DFT results

crystal & symmetry & case & theory & remark & result \\
\hline
antimonselite (Sb$_2$Se$_3$) & - & arsenic incorporated on the selenium sublattice (As$_{Se}$), at the 4c position, 5 × Sb at ⟨d⟩ = 3.00 Å, Δμ = 0 for every species exchanged, relative to its elemental phase & DFT-HSE06 & not checked against measurements & formation energy with Fermi level in mid gap 0.99 eV; most stable charge with Fermi level in mid gap -1 e; formation energy with Fermi level at valence band top (charge -1) 1.71 eV \\
ceria (CeO$_2$) & Fm$\bar{3}$m & titanium at an interstitial site (Ti$_{i}$), μ$_i$ = μ$_i$(pure element) for every species & DFT-HSE06 & a lower state may be missing; a hybrid suits this metal reservoir poorly; not checked against measurements & formation energy with Fermi level in mid gap -4.53 eV; most stable charge with Fermi level in mid gap 4 e; formation energy with Fermi level at valence band top (charge +4) -11.79 eV; formation energy with Fermi level at valence band top (charge +2) -6.70 eV; formation energy with Fermi level at valence band top (charge +1) -3.77 eV; formation energy with Fermi level at valence band top (charge 0) -0.79 eV \\
AlGa$_3$P$_4$ & P$\bar{4}$3m & molybdenum at an interstitial site (Mo$_{i}$), ordered structure, atoms exchanged with the bulk elements & DFT-HSE06 & a lower state may be missing; a hybrid suits this metal reservoir poorly; not checked against measurements & formation energy with Fermi level in mid gap 3.31 eV; most stable charge with Fermi level in mid gap 0.00 e; formation energy with Fermi level at valence band top (charge +2) 1.74 eV; formation energy with Fermi level at valence band top (charge +1) 2.23 eV; formation energy with Fermi level at valence band top (charge 0) 3.31 eV \\
CdMg$_3$Te$_4$ & P$\bar{4}$3m & fluorine incorporated on the tellurium sublattice (F$_{Te}$), ordered structure, atoms exchanged with the bulk elements & r2SCAN+rVV10 with HSE06 band edges & not checked against measurements & formation energy with Fermi level in mid gap -2.40 eV; most stable charge with Fermi level in mid gap 1 e \\
molybdite (MoO$_3$) & - & selenium incorporated on the oxygen sublattice (Se$_{O}$), at the 4c position, 1 × Mo at ⟨d⟩ = 1.67 Å, Δμ = 0 for every species exchanged, relative to its elemental phase & rev-vdW-DF2 with HSE06 band edges & not checked against measurements & formation energy with Fermi level in mid gap 2.37 eV; most stable charge with Fermi level in mid gap 4 e \\
zinc-blende ZnS & F$\bar{4}$3m & niobium incorporated on the zinc sublattice (Nb$_{Zn}$), μ$_i$ = μ$_i$(pure element) for every species & r2SCAN with HSE06 band edges & not checked against measurements & formation energy with Fermi level in mid gap 1.39 eV; most stable charge with Fermi level in mid gap 1 e \\
ZnMgSe$_2$ & P$\bar{4}$m2 & hydrogen incorporated on the selenium sublattice (H$_{Se}$), ordered structure, atoms exchanged with the bulk elements & DFT-HSE06 & not checked against measurements & formation energy with Fermi level in mid gap 2.71 eV; most stable charge with Fermi level in mid gap 1 e; formation energy with Fermi level at valence band top (charge +1) 1.23 eV; formation energy with Fermi level at valence band top (charge -1) 6.26 eV \\
rhombohedral Bi$_2$Te$_3$ & - & ruthenium incorporated on the bismuth sublattice (Ru$_{Bi}$), μ$_i$ = μ$_i$(pure element) for every species & rev-vdW-DF2 with HSE06 band edges & not checked against measurements & formation energy with Fermi level in mid gap 1.55 eV; most stable charge with Fermi level in mid gap -1 e \\